[r²SCAN+U] FeScTaO5 (P21/c): highest magnetic moment on any atom = 3.40 μ_B, magnetization = 0.00 T, energy by which FM order is favored over the best competing order = -3 meV per magnetic atom
[an optimally tuned hybrid] monoclinic K5Ag6TbCu2F32 (No. 3) (remark: 4f levels left out): calculated band gap Eg = 6.26 eV
[DFT (r2SCAN)] rhombohedral Ti2W13Mn (No. 166): incompressibility = 255 GPa
[r²SCAN+rVV10] HgAl2O4 (P21/c): formation energy from the elements = -2.53 eV per atom
[DFT (r2SCAN)] orthorhombic Cr2ZnGe (No. 59): cell volume per atom = 14.6 Å3/atom
[PBEsol+DMFT at 600 K with a fixed double counting] cubic Ti8Cr4InSn3 (No. 215), double counting: fixed, bands: pbesol, kelvin: 600: proportion of states on the magnetic ions at the poorer edge of the DMFT band gap, defined as 0 if the gap is absent or set by a broad band = 0.00 %
[r²SCAN+rVV10] trigonal HgP2 (No. 164): cell volume per atom = 22.9 Å3/atom
[HSEsol] monoclinic CsInI4 (No. 14): net magnetization = 0.00 Bohr magnetons per atom
[r²SCAN+rVV10] orthorhombic YF3 (yttrium fluoride) (No. 63): crystal density = 5.13 g/cm3, energy above the convex hull of competing phases = 27 meV/atom, cohesive energy = 6.27 eV per atom [experimental value: YF3 (Pnma): density 5.069 g/cm³, cohesive energy 6.14 eV per atom (heats of formation)]
[r²SCAN+U] Cu4VO4 (Immm): calculated band gap Eg = 0.44 eV
[r²SCAN+rVV10] Hg3Cd4Te6I2 (Cm): crystal density = 6.45 g/cm3, cohesive energy = 2.08 eV per atom
[PBEsol+DMFT at 600 K, paramagnetic] rhombohedral Sr3YRuO6 (No. 167), double counting: following, bands: pbesol, kelvin: 600: paramagnetic DFT+DMFT gap = 1.0 eV, largest long-lived local moment of the paramagnet along a single axis from dynamical mean-field theory = 0.91 μ_B, largest unscreened (instantaneous) local moment along one axis within DMFT = 1.41 μ_B